Si(111) with every top Si atom bearing a single H, etch step (*Si)GeCl3 + Cl(g) → *Si• + GeCl4(g) (Cl• breaking the last Ge-Si back bond, from the Ge side), surface unit cell of 1.15 nm² by HSE06-D3(BJ)//r2SCAN+rVV10 with a ωB97M-V cluster correction (remark: not checked against measurements; without the halogen atom's spin-orbit coupling) => E$_{ads}$ before reaction (negative = bound) -0.16 eV, net reaction energy including product desorption, relative to the separated reactants -0.68 eV
α-cristobalite SiO$_{2}$(101) with single silanols (one OH per surface Si) at 4.9 per nm², reaction O-H* + MoOCl4 → O-MoOCl3* + HCl (first ligand exchange), surface cell area 1.63 nm² by ωB97M-V//r2SCAN+rVV10 (remark: not checked against measurements) => E$_{ads}$ before reaction (negative = bound) -0.97 eV, overall reaction energy, from separated reactants to separated products -0.17 eV, reaction energy from separated reactants to separated products, best site found -0.44 eV, reaction energy ΔE, separated reactants → adsorbed products (before desorption) -0.80 eV, desorption energy of the gas-phase product 0.62 eV